Computed values

compound & symmetry & case & functional & remark & result \\
\hline
(001)-oriented intermetallic Sr2CaSn5 surface & Cmcm, orthorhombic & CaSn3-terminated, with Sn beneath & DFT (r2SCAN) & - & work function Φ 3.93 eV \\
(001)-oriented Zn2SnGeP4 surface & I-4, tetragonal & terminated by half a layer of ZnSn, with 2 P beneath, from the bulk band edges & hybrid DFT (HSE06) & - & EA 3.02 eV \\
corundum (aluminum oxide) & - & point defect Fe_Al & r2SCAN with HSE06 band edges & - & zero-phonon line for hole capture in charge state -1 4.58 eV; relaxation energy E_rel (hole capture, initial charge -1) 1.10 eV; mean energy of the phonons coupled to hole capture by a centre of charge -1 90 meV; Huang–Rhys factor (lower bound) for hole capture in the -1 charge state 12.3; classical hole capture barrier (q = -1) 2.76 eV; free-to-bound emission peak (radiative hole capture, initial q = -1) 3.48 eV \\
barium rhodium silicide BaRh2Si2 & P2_1/c, monoclinic & (100) face, Si-terminated, with Rh beneath & DFT (r2SCAN) & - & surface energy per unit area 1.26 J/m² \\
SrGaO(BO3) & Pbam, orthorhombic & point defect V_O, 8i site at (0.01, 0.23, 0.3) & r2SCAN with HSE06 band edges & further charges may be stable; By its imaginary polar vibration the perfect crystal would distort at 0 K, and these numbers are for the undistorted form & transition level ε(2+/0) measured from the VBM 3.30 eV; transition level ε(2+/0) measured down from the CBM 2.30 eV \\
scandium aluminum nitride ScAl3N4 & Cm, monoclinic & - & r2SCAN with HSE06 band edges & only lower bounds & p-type Fermi-level pinning energy relative to the valence band maximum 0.82 eV; n-type doping limit (E_CBM − EF) -0.21 eV \\
AgZnPO4 & P21/c & Ag on Zn's site & r2SCAN with HSE06 band edges & further charges may be stable & N_unpaired (q = 0) 1; N_unpaired (q = -1) 0.00 \\
polar orthorhombic hafnia & - & diffusion of interstitial ruthenium, singly positive, unpaired electrons: 1 & DFT (r2SCAN) & - & Em along [0 0 1] 2.44 eV; upper-bound migration energy Em parallel to the (0 1 0) plane 2.75 eV; upper limit of the migration energy for three-dimensional diffusion 3.97 eV \\